With LDA, we obtain for D022 Al3Ti (uniaxial strain ∥ [001]: +1.6%) a theoretical band gap of 0.00 eV. In the lab, unstrained Al3Ti (phase not stated) shows a band gap of 0 eV (metallic, no gap).
With HSEsol, we obtain for tetragonal ordered InP0.75As0.25 [No. 121] (in the In4P3Sb lattice) a theoretical band gap of 0.75 eV.